Computed values

ScNaF4 in R-3m / PBE (remark: doubtful) / cell length c 18.48 angstrom
GaSe, sheet / PBE+D3 / E_vac − E_VBM 5.83 eV